Simulation summary

BEEF-vdW run on CrNbCN (space group P4/mmm, no. 123), O incorporated on the N sublattice, 1 of 8 replaced (remark: doubtful: it includes the strain energy of another functional's geometry) finished: substitutional energy = -2.02 eV
DFT (LDA) run on Ga4Al3N5P2 (space group Cm, no. 8), Ge incorporated on the Ga sublattice (site 3 of 4), 1 of 8 replaced (remark: doubtful: it includes the strain energy of another functional's geometry) finished: substitutional energy = 1.80 eV
DFT (r2SCAN) run on Ni5Al3 (space group Cmmm, no. 65), Mn incorporated on the Ni sublattice (next to 4 Al and 8 Ni), 1 of 20 replaced finished: substitutional energy = 0.24 eV
DFT-PBEsol run on Al4Zr2C5 (space group C2/m, no. 12), Mo incorporated on the Zr sublattice, 1 of 6 replaced (remark: doubtful: it relaxed to a cell whose proportions differ from the given one's by over 8%) finished: substitutional energy = 2.11 eV
r²SCAN+D3(BJ) run on titanium oxybromide (space group Pmmn, no. 59), Se incorporated on the Br sublattice, 1 of 8 replaced (remark: doubtful: the cells may differ in a second way, such as a distortion that only some of them made, so their differences needn't come from the stated change) finished: substitutional energy = 0.72 eV
MS-B86bl run on Ru2NiCu (space group P4/mmm), Fe substituting for Cu, 1 in 9 (remark: doubtful: it includes the strain energy of another functional's geometry) finished: substitutional energy = -0.59 eV
PET-OMat-S (machine-learned potential) run on Zn4SSe3 (space group P-4m2, no. 115), Al incorporated on the Zn sublattice (next to 4 Se), 1 of 16 replaced finished: substitutional energy = 0.33 eV
hybrid DFT (HSE06) run on ilmenite-type ZnGeO3 (space group R-3), Te substituting for Zn, 1 in 8 finished: substitutional energy = 6.21 eV
DFT-PBEsol run on ST12 germanium, substitutional Rh dopant (site 2 of 2), 1 of 24 replaced finished: substitutional energy = 0.50 eV
r²SCAN+D3(BJ)-ATM run on Ga3AlTeSe3 (space group P3m1, no. 156), Sb incorporated on the Te sublattice (next to 3 Al), 1 of 6 replaced finished: substitutional energy = 1.66 eV
r²SCAN+rVV10 run on CrPd5Te (space group P4/mmm), P substituting for Te, 1 in 4 (remark: not the ground state; doubtful: it includes the strain energy of another functional's geometry) finished: substitutional energy = -0.47 eV
hybrid DFT (HSE06) run on BaPd6Sb4 (space group P-6m2, no. 187), As incorporated on the Sb sublattice (9-fold site), 1 of 12 replaced finished: substitutional energy = 0.54 eV